When zinc-blende indium phosphide [F$\bar{4}$3m] is calculated with a calculation of effective masses (r²SCAN on HSE06's structure, without spin-orbit coupling), the avg. m$_{h}$* is 0.48 m_0, the electron effective mass for density of states calculations is 0.08 m_0, the effective electron mass m$_{n}$* in the direction of lowest mass is 0.08 m_0, the m*$_{e}$ along the heaviest axis is 0.08 m_0, the energy separation to the next conduction band at the CBM is 3.38 eV and the m*$_{DOS}$,h is 1.48 m_0. In the lab, it shows a hole mass of 0.64 m_e and an electron mass of 0.075 m_e (band edge).
When Au$_{4}$Sn$_{5}$ [I4/m] is calculated with DFT-PBEsol, the ΔH$_{f}$ is -0.04 eV atom⁻¹.
When LiScAu$_{2}$ [Fm$\bar{3}$m] is calculated with DFT (r2SCAN), the average volume per atom is 17.4 A^3/atom.
We ran DD-r²SCANH with spin-orbit coupling on Na$_{2}$LiNbS$_{4}$ [I$\bar{4}$] and found that its E$_{g}$^dir − E$_{g}$ (DD-r2SCANH) is 0.28 eV.